Computed values

According to RPBE on r2SCAN+rVV10 geometries, Mg on free-standing graphene with a quadruple vacancy formed by removing one C and its three nearest neighbours (remark: the same calculation in r2SCAN+rVV10 missed its lab check) has an E_ads at the most favorable site, referenced to the isolated atom, positive for binding of 0.42 eV, a transition-state energy for penetration relative to the free atom of -0.39 eV, an energy change from an adatom on the pristine sheet to the most stable site of -0.47 eV and an energy difference between the penetration transition state and an adatom on the pristine sheet, positive if the transition state is higher of -0.44 eV.

At the ωB97X-D3(BJ) level, the reactant complex of the gas-phase reaction CoCp(CO) + Si(OH)(CH3)(OSiH3)2 → CoH(OSi(CH3)(OSiH3)2)Cp(CO) (triplet; second reactant: a molecular model of a silanol beside a methyl; surface modeled: a low-k organosilicate) shows a S − ΣS(free reactants) at 298 K, 1 bar of -191.8 J/(mol K), a length of the extra cobalt-silicon bond connecting the two reaction partners of 2.98 Å, a Mayer bond order of the extra cobalt–silicon bond connecting the two reactant fragments of 0.16, a length of the extra cobalt-hydrogen bond connecting the two reaction partners of 1.93 Å, a Mayer bond order of the extra cobalt–hydrogen bond connecting the two reactant fragments of 0.16 and a Hirshfeld partial charge summed over the first reactant's atoms of -0.15 e.

According to r2SCAN + transition-state theory, V_O in amorphous In-Ga-Zn-O (In:Ga:Zn = 3:2:1 at. ratio) (realization no. 5 of the 174-atom cell) (remark: a learned potential made the glass; not checked against measurements) has an effective activation energy of defect diffusion, charge state +2, 100 to 400 °C of 1.17 eV and a lg(D0 / cm² s⁻¹), charge state +2, Arrhenius fit over 100–400 °C of -2.1.

According to rev-vdW-DF2, the reaction BH2N(CH3)2* → BHN(CH3)2* + H* on Mo(321) (remark: not checked against measurements) has an energy change of the surface reaction, each species adsorbed on its own of -0.45 eV.

According to PBEsol, an isolated Ru adatom on O-terminated TiN(111) (a full O monolayer in place of the next N layer) (no reaction with the surface) (remark: the same calculation in r2SCAN+rVV10 missed its lab check; an idealized termination) has a binding energy relative to the free atom (positive = bound) of 3.71 eV.

According to one-shot HSE06 on r2SCAN+rVV10 orbitals and geometries, a free-standing ZrO2 slab (parent phase: monoclinic P21/c, orientation: (111), cation layers: 5) (per face and per 49 Å² cell: 1 O exchanged, each for 2 Cl) (remark: not checked against measurements; the k-mesh can miss a band edge) has an EA (bulk band edge, higher-vacuum-level surface) of 4.00 eV and an Eea relative to the bulk conduction-band edge (face with the lower vacuum energy) of 3.63 eV.

At the HSE06 level, Mg/Si co-substituted wurtzite Al0.75Sc0.25N with cation-site fractions of 2.08% Mg and 2.08% Si (0 GPa, Al34Sc12SiMgN48 quasirandom supercell, single configuration, one polar domain) (remark: not checked against measurements) shows an elastic stiffness constant C11 of 331 GPa, an elastic stiffness constant C12 of 146 GPa, an elastic stiffness constant C13 of 128 GPa, an elastic stiffness constant C33 of 250 GPa and an elastic stiffness constant C44 of 106 GPa.

At the harmonic transition-state theory on optB88-vdW//rev-vdW-DF2 level, the reaction (Cp)* → cyclo[CCHCHCHCH]* + H* on Si-terminated ZrSi2(021) (axes c < a < b) (remark: the same calculation in rev-vdW-DF2 missed its lab check on barriers) shows a log₁₀ of the forward rate constant kf (s⁻¹) at 200 °C of 3.3, a log₁₀ of the forward rate constant kf (s⁻¹) at 300 °C of 5.1, a log₁₀ of the forward rate constant kf (s⁻¹) at 400 °C of 6.4 and a log10 of the reverse reaction rate per site in s⁻¹ at unit coverages and 300 °C of 0.8.

At the HSE06 level, N_O with an additional H near the a-SiO2/a-InGaZnO4 interface, model 2 (distance from interface 1 into the amorphous InGaZnO4: 1.5 Å) (remark: one site in one model; the passivant doesn't stay bonded at the defect; a nearby site is lower; a lower state of another sort isn't counted; includes a wider rearrangement of the stack; an unsure charge correction; its depth differs with its charge; not checked against measurements) shows a passivation energy with respect to molecular H2 for EF at midgap of amorphous InGaZnO4 (exothermic < 0) of -2.34 eV.

According to HSE06, YCuP2 (P4/nmm, No. 129) (structure optimized with r2SCAN) has an areal ballistic conductance for transport normal to the (001) plane of 0.0770 ×10¹⁵ S/m², an areal ballistic conductance for transport normal to the (100) plane of 0.519 ×10¹⁵ S/m², an areal ballistic conductance for transport normal to the (110) plane of 0.450 ×10¹⁵ S/m², an areal ballistic conductance for transport normal to the (101) plane of 0.486 ×10¹⁵ S/m² and an areal ballistic conductance for transport normal to the (111) plane of 0.434 ×10¹⁵ S/m².

According to ωB97X-D3(BJ), gaseous GaH3(NH3)⁺ (doublet, in loosely held pieces, cation of: amminetrihydridogallium) has an energy of zero-point vibrations of 1.665 eV, a lowest harmonic vibrational frequency of 39 cm^-1 and a maximum harmonic vibrational wavenumber of 3535 cm^-1.

According to CCSD(T)//ωB97X-D3(BJ), gaseous FeO2 (name: iron dioxide) (remark: not checked against measurements; a large triples correction; a ground state's spin is unsure; lacks the spin-orbit correction) has an adiabatic ionization energy (AIE) including structural rearrangement of the cation of 10.33 eV.